First-principles data

We ran HSE06 at r2SCAN's lattice on interstitial H next to interstitial H in zinc-blende InP (F-43m) (charge 0, D2d symmetry) and found that its length of the defect's H-H bond from a single-k-point calculation in a supercell of 64 sites is 0.752 Å.
When CN on Al/Co-terminated CoAl(110) with 6.6 preadsorbed Al(CH₃) per nm² (slab cell with a surface area of 0.91 nm²) is calculated with optB88-vdW//rev-vdW-DF2 (remark: the same calculation in rev-vdW-DF2 missed its lab check on clean surfaces; the program warned about an electronic state), the formation energy taking CH₄(g), NH₃(g) and H₂(g) as reference states is 2.29 eV and the coverage-induced change in adsorption energy from the clean surface (positive if weaker) is 0.70 eV.
We ran r2SCAN meta-GGA on an In atom (bonded to 4 O; to 5 O without the defect; 2.14 Å from the defect) at an O vacancy with one H 2.7 Å away (charge -1; as H on metal; the missing O was bonded to 3 In; the metals nearest to the vacant site are Ga at 1.6 Å, In at 2.1 Å, In at 2.1 Å, In at 2.2 Å and In at 3.9 Å) in amorphous 10:1:1 indium-gallium-zinc oxide (remark: not checked against measurements; a learned potential made the glass; it may ionize in a larger cell; metals trap two of the electrons, and in HSE06 such forms are almost never as stable as charge +1; without the cell's charged background, about 0.2 eV higher per unit of positive charge; with the core hole its sign may differ) and found that its In 1s BE shift (initial state only) vs. mean In BE of the defect-free film is 0.74 eV and its In 1s binding energy shift in the initial-state approximation, relative to the same atom without the defect is 0.36 eV.
When the gas-phase protonolysis TS for WO(OH)₃F + H₂O → WO(OH)₄ + HF (via the spin-singlet route) is calculated with ωB97X-D3(BJ), the imag. freq. (abs. value) is 284 cm-1 and the total Hirshfeld charge of the reactant 1 fragment is -0.03 e.
We ran r2SCAN+rVV10 on a C atom (bonded to 3 H and N; one of 2 alike) of intact adsorbed HNMe2 on clean (1̄11) face of ZrO₂ in the monoclinic phase (adsorbate coverage of 0.75 per nm²) and found that its C-H bond length (min) is 1.09 Å, its longest C–H bond length is 1.10 Å, its internuclear distance of the carbon-nitrogen bond is 1.47 Å and its perpendicular height above the outermost heavy atom of the adsorbate-free substrate is 2.1 Å.
We ran r2SCAN meta-GGA on an extra Co atom in amorphous Y2Si2O7 (charge 0, mean over cells' lowest sites) (remark: this method missed its lab check; a learned potential made the glass) and found that its distance between Co and the closest atom is 1.88 Å.
When aluminum and hydrogen co-doped monoclinic Hf₀.₅Zr₀.₅O₂ (P21/c) with cation-site and anion-site dopant fractions of 6.25% and 3.12% respectively (0 GPa, Hf₁₅Zr₁₅Al₂O₆₂H₂ quasirandom supercell, single configuration) is calculated with HSE06 hybrid DFT (remark: not checked against measurements), the one third of the trace of the optical dielectric tensor is 4.34.
When Pt on Si's site near the interface of pseudomorphic Si0.75Ge0.25 on Si(001) (2.1 Å into the Si0.75Ge0.25 from interface 1, at a site bonded to 4 Si) is calculated with HSE06 hybrid DFT (remark: one site in one model), the integrated spin density in charge state +1 is 1 Bohr magnetons, the d(Pt–Si), shortest bond of the Pt atom, q = +1 is 2.348 Å, the IAO charge of the Pt atom, charge state +1 is 0.26 e and the Hirshfeld spin moment of the Pt atom carrying the most spin, charge state +1 is 0.20 Bohr magnetons.